{"formula": "Sc-Ni-Au compound ScNi8Au3", "sg": "R3m, #160", "xc": "r2SCAN+rVV10", "average DOS within approximately ±0.4 eV of the Fermi level [states/eV per atom]": 1.052}